Calculated properties

r2SCAN predicts that CsI [Fm-3m] (remark: doubtful) has a mean Gruneisen parameter ⟨γ⟩ (300 K) of 1.581. Measurements on CsI (CsCl structure, Pm-3m) find a Grüneisen parameter of 2 (298 K, thermal expansion data).